Simulation summary

r²SCAN predicts that ordered Rb0.5Li0.5O3 [C2/m] has a wavenumber of the lowest-lying optical phonon at the Brillouin zone centre (negative if imaginary) of -200.7 cm^-1.